DFT results

Crystal; System; Theory; Remark; Energy relative to AbBcA BaCcB stacking [meV per unit cell]
bilayer of α-In2Se3-type In2S3 (fourfold side up) on α-In2Se3-type In2S3 (fourfold side down) midway between AbBcA BaCcB and AbBcA CbAaC stacking; biaxial strain of -2%, stacking sequence read from the bottom up, capital letters denote anions; HSE06-D3(BJ) on r2SCAN+rVV10 geometries; "not checked against measurements; a layer's own planes slip at some shifts, so it may keep its form only by symmetry; sensitive to the layer spacing, which this method didn't relax"; 26.22